Compound	Symmetry	System	Functional	Remark	Result
K2Li8TaNbO10	P1	-	SevenNet-0 (machine-learned potential)	-	volume per atom 11 Å^3/atom
elpasolite Cs2LiYCl6	Fm-3m	-	PBEsol	without LO-TO splitting	highest phonon wavenumber at q = 0 (without LO–TO splitting) 281 cm^-1
MgCd2SeTe2	P3m1	-2.4% uniaxial strain along [1-100]	PBEsol	doubtful	direction-averaged optical dielectric constant 7.548; polarization-averaged long-wavelength refractive index 2.747
KNa3In2Al2	P-4m2	+1% uniaxial strain along [110]	PBEsol	-	volume per atom 24 Å^3/atom
NiAl2	P-3m1	-	SevenNet-0 (machine-learned potential)	-	lowest optical phonon frequency at Γ (imaginary shown as negative) 170.2 cm^-1
SnAl2	P-3m1	-	PBE+D3(BJ)	-	lowest optical phonon frequency at Γ (imaginary shown as negative) 50.91 cm^-1
CrSi2	P6422	-2.25% biaxial strain in the (0001) plane, other dimensions held	PBE	-	E_strain 19.88 meV atom⁻¹; direction-averaged in-plane stress σ_ip (positive for tension) -12.13 GPa
Y3BiO4Se2	Amm2	biaxially strained by -1% in the (010) plane	PBEsol	-	CBM effective mass 0.90 m_0